Calculated properties

1. Fr2KAmCl6 (space group Fm-3m): r2SCAN+rVV10 EFG tensor eigenvalue Vzz for Cl 1.98 ×10²¹ V/m², η of the EFG at Cl 0.27, magnitude of e²qQ/h at the Cl site 3.90 MHz, highest-frequency Cl NQR line 1.97 MHz
2. C17H20AlNS (space group P-1): r2SCAN+rVV10 EFG tensor eigenvalue Vzz for N -4.67 ×10²¹ V/m², η of the EFG at N 0.77, magnitude of e²qQ/h at the N site 2.31 MHz, highest-frequency N NQR line 2.17 MHz, EFG tensor eigenvalue Vzz for Al 6.77 ×10²¹ V/m², η of the EFG at Al 0.19